Computed values

ScAlN2 [P4/mmm], (110) surface, 4.3 Å film
functional: PBEsol
electron affinity: 2.5 eV

tetragonal Ag4CaCdI2N2 [I4/mmm]
functional: PBEsol
energy of formation: 0.0 eV/atom

orthorhombic CN3Ti4 [Cmmm], point defect V(Ti)^0 (next to 2 C and 4 N), supercell of 32 atoms
functional: PBE
density of states within about 0.4 eV of the Fermi level: 0.308 states/eV per atom

hexagonal B2Mn (11-20) [P6/mmm], slab thickness = 6.0 Å
functional: PBE
remark: not the ground state
surface energy: 2.3 J/m2

monoclinic C3Hf2N3Zr4 (100) [C2/m], slab thickness = 9.8 Å
functional: PBE
density of states within about 0.2 eV of the Fermi level: 0.427 states/eV per atom

rhombohedral BiNaTe2 (11-20) [R-3m], slab thickness = 6.8 Å
functional: HSE06@PBE
ionization energy: 4.9 eV

CuPt-ordered Ga0.5Al0.5As
functional: PBE
computed smallest direct gap: 0.980 eV

monoclinic PdPtS2Te2 [Pm], point defect Br(S) (next to 2 Pd and 1 Pt), 1 out of 8
functional: optB88-vdW
density of states within about 0.4 eV of the Fermi level: 0.389 states/eV per atom